Simulation summary

| Formula | Space group | Case | Theory | Remark | Result |
|---|---|---|---|---|---|
| A15 V3Pd | - | Ti on the vanadium site (Ti_{V}), 1 in 24 | HSE | - | near-Fermi-level density of states (DOS, window half-width ≈ 0.4 eV) 0.839 states/eV per atom |
| Fr2TaSCl5 | I4mm | neutral Fr vacancy (VFr), 36-atom cell | r²SCAN | - | total magnetic moment per cell 1 μ_B; highest spin magnetic moment among all atomic sites 0.146 μ_B |
| Al5P2Sb3 | R3m | neutral P vacancy (VP) (site 1 of 2), 70-atom cell, from the pure elements | LDA | doubtful: it includes the strain energy of another functional's geometry | ΔEf 3.43 eV |
| MgTi2FeIr2Ga2 | P-4m2 | - | r²SCAN | - | near-Fermi-level density of states (DOS, window half-width ≈ 0.4 eV) 0.532 states/eV per atom; spin polarization near the Fermi level 2.08 %; highest spin magnetic moment among all atomic sites 2.093 μ_B |
| TiSe2O6 | R3 | Bi on the Ti site (BiTi), 1 in 4 | HSE06+D3(BJ) | - | calculated largest gap near EF 2.557 eV; calculated energy gap between occupied and unoccupied states 0.575 eV; total magnetic moment per cell 1 μ_B; highest spin magnetic moment among all atomic sites 0.131 μ_B |
| TiNbMo6 | P4/mmm | W on the Mo site (WMo) (site 2 of 3), 1 in 24 | HSE | - | ΔE_sub -0.10 eV |
| Cs5AuAs2 | R-3m | (11-20) surface, 12.3 Å film | HSE12 | - | calculated E_gap 0.72 eV |
| CaCo2P2 | P4/nmm | (100) surface, 15.4 Å film | GGA-PBEsol | - | mean NN distance 2.330 Å; vertical distance between the film's topmost and bottommost nuclei 13.86 Å; smallest interatomic separation 2.131 Å |
| Ba2InGa7 | P-4m2 | neutral O at an interstitial site (O_{i}), 30-atom cell | r²SCAN | - | near-Fermi-level density of states (DOS, window half-width ≈ 0.4 eV) 0.245 states/eV per atom |
| Mg5CdGa2 | Amm2 | - | PET-OMat-S (machine-learned potential) | - | formation energy from the elements -0.09 eV atom⁻¹ |
| GaAlSb2 | I-42d | (110) facet, 17.4 Å film | MS0 | doubtful: it includes the strain energy of another functional's geometry | surface formation energy 0.66 J/m2 |
| AuZn5 | P-62m | (10-10) facet, 16.5 Å film | HSE | - | near-Fermi-level density of states (DOS, window half-width ≈ 0.2 eV) 0.170 states/eV per atom |
| In2Te3 | R-3c | - | LDA | - | near-Fermi-level density of states (DOS, window half-width ≈ 0.2 eV) 0.146 states/eV per atom |
| Hf4SbAs2P | P-6m2 | (11-20) facet, 7.5 Å film | GGA-PBEsol | - | near-Fermi-level density of states (DOS, window half-width ≈ 0.2 eV) 0.555 states/eV per atom |
| Ir2CuZn5 | I4/mmm | Rh on the Ir site (RhIr), 1 in 8 | r2SCAN+D3(BJ)-ATM+SOC | - | near-Fermi-level density of states (DOS, window half-width ≈ 0.4 eV) 0.325 states/eV per atom |
| AgCu3 | P4/mmm | Zn substituting for Ag, 12.5% Zn | OFR2 | - | near-Fermi-level density of states (DOS, window half-width ≈ 0.4 eV) 0.278 states/eV per atom |
| BaPt2Al2 | P4/nmm | (100) facet, 6.6 Å film | GGA-PBEsol | - | surface formation energy 0.94 J/m2 |
| VMo4 | C2/m | (010) facet, 8.7 Å film | rMS-RPBEl | - | near-Fermi-level density of states (DOS, window half-width ≈ 0.2 eV) 0.832 states/eV per atom |
| Mg2Ir3Zn3 | Amm2 | (010) facet, 5.9 Å film | r²SCAN | - | work function Φ 4.70 eV |
| Y3AsS2 | Immm | - | SevenNet-l3i5 (machine-learned potential) | - | bulk elastic modulus 90 GPa |
| Nb3VGa2C2 | P3m1 | (11-20) facet, 7.7 Å film | HSE | - | near-Fermi-level density of states (DOS, window half-width ≈ 0.2 eV) 0.496 states/eV per atom |
| CaIrNiP2 | I-4m2 | C on the P site (CP), 1 in 10 | r²SCAN | - | near-Fermi-level density of states (DOS, window half-width ≈ 0.4 eV) 0.463 states/eV per atom |
| ScAgCuIn | F-43m | - | MGGAC | - | near-Fermi-level density of states (DOS, window half-width ≈ 0.2 eV) 0.357 states/eV per atom; average vF 6.139 10⁵ m/s |
| Ba2SiSe5 | Cm | - | r2SCAN50 | - | calculated E_gap 4.08 eV |